DFT results

When K substituting for Ba in Ba2SrMgO (P4/mmm) (1 in 12) is calculated with MS-PBEl (remark: doubtful: it includes the strain energy of another functional's geometry), the substitution energy is 0.67 eV.
When Zn-site Al in TiZnSiO5 (No. 9) (1 in every 4 substituted) is calculated with SevenNet-l3i5 (machine-learned potential), the substitution energy is -2.55 eV.
When N-site Se in ZrTiCN (No. 160) (1 in every 7 substituted) is calculated with TM (remark: doubtful: it includes the strain energy of another functional's geometry), the substitution energy is 3.36 eV.
We ran HSE06+D3(BJ) on Se-site As (site 1 of 5) in HfSSe (No. 1) (1 in every 10 substituted) (remark: doubtful: it includes the strain energy of another functional's geometry) and found that its substitution energy is 2.56 eV.
When Pb substituting for Ag in chalcopyrite AgAlS2 (I-42d) (1 in 8) is calculated with PET-OMAD-S (machine-learned potential), the substitution energy is 0.85 eV.
When In-site Cd in In2ZnPt9 (No. 123) (1 in every 4 substituted) is calculated with MS1 (remark: doubtful: it includes the strain energy of another functional's geometry), the substitution energy is 0.93 eV.
We ran MACE-MPA-0 (machine-learned potential) on La-site Zr (site 1 of 2) in ordered LaTa0.5Nb0.5O4 (No. 3) (1 in every 4 substituted) and found that its substitution energy is 1.73 eV.
When W-site Hf in RuWB4 (No. 187) (1 in every 4 substituted) is calculated with WC (remark: doubtful: it includes the strain energy of another functional's geometry), the substitution energy is 1.10 eV.